Crystal  Case  Theory  Result
first intermediate in the aqueous cleavage of the Ge-Ge bond of GeH2(GeH3)-GeH3 (a cluster model of germanium) by F⁻  4 further explicit waters, etchant at 1 mol/L, direct path with no adduct; at this point: with the bond broken and a new group on the center  ωB97M-V/SMD//B3LYP-D4  Ge-Ge Wiberg bond order (bond to the leaving group) 0.08; intrinsic atomic orbital charge on the central Ge 0.67 e; intrinsic atomic orbital charge on the leaving Ge -0.34 e; Ge-F Wiberg bond order (new bond) 0.48
second intermediate in the aqueous cleavage of the Ge-Ge bond of Ge(OH)-Ge at a corner of a ten-atom cage cut from germanium and capped with H, as on a (111) face (a cluster model of germanium) by HF2⁻  3 further explicit waters, etchant at 1 mol/L, associative path; at this point: with the bond broken and a new group on the center  ωB97M-V/SMD//B3LYP-D4  Ge-Ge Wiberg bond order (bond to the leaving group) 0.05; intrinsic atomic orbital charge on the central Ge 0.91 e; intrinsic atomic orbital charge on the leaving Ge -0.31 e; Ge-F Wiberg bond order (new bond) 0.54
first intermediate in the aqueous cleavage of the Ge-Ge bond of Ge(OH)2F-GeH3 (a cluster model of germanium) by HF2⁻  3 further explicit waters, etchant at 1 mol/L, associative path; at this point: adduct  ωB97M-V/SMD//B3LYP-D4  Ge-Ge Wiberg bond order (bond to the leaving group) 0.90; intrinsic atomic orbital charge on the central Ge 1.40 e; intrinsic atomic orbital charge on the leaving Ge 0.23 e
transition state in the aqueous oxidation of the Ge-Ge bond of Ge(SiH3)2(OH)-GeH3 (a cluster model of SiGe) by peracetic acid  3 further explicit waters, etchant at 1 mol/L, one-step oxidation; at this point: 2 Ge-O bonds form, Ge-Ge breaks, O-O breaks and H transfer  ωB97M-V/SMD//B3LYP-D4  Ge-Ge Wiberg bond order (bond to the leaving group) 0.75; intrinsic atomic orbital charge on the central Ge 0.46 e; intrinsic atomic orbital charge on the leaving Ge 0.32 e; Ge-O Wiberg bond order (forming bond) 0.36